crystal; symmetry; case; experiment; method; remark; result
TiGeSi(010); #44; 5.2-Å-thick slab; -; vdW-DF-C09; -; work function Φ 4.13 eV
TaNbW2S8; Pmm2; Mo substituting for W (site 2 of 2), 1 in 4; -; PET-OMat-S (machine-learned potential); doubtful: it includes the strain energy of another functional's geometry; substitution energy -0.11 eV
MnTe2; -; film, in (001) orientation,, ~8 Å thick, outermost Mn replaced by Ti; -; r2SCAN; -; total magnetic moment per atom 0.34 μB/atom
InAlO3; #8; -; -; MACE-MPA-0 (machine-learned potential); -; K0 89 GPa
Ir3Pt; #221; -; -; PET-OMat-S (machine-learned potential); -; alloy formation energy referenced to the Fm-3m phases of platinum and iridium 85.16 meV/atom
WGe2; #139; -; a = 3.32, c = 8.192 Å (β, MoSi2 type, synthesised at high pressure); r2SCAN; -; "lattice parameter a 3.323 Å; unit cell dimension c 8.186 Å"
ZrGeSi4N8; #6; -; -; GFN1-xTB (tight binding); -; ω_max(Γ) of the simulation cell 977.6 1/cm
IrO2; -; film, in (100) orientation,, thickness ≈ 11 Å; -; PBE; -; density of electronic states g(E) within roughly 0.2 eV on either side of the Fermi level 0.818 states/eV per atom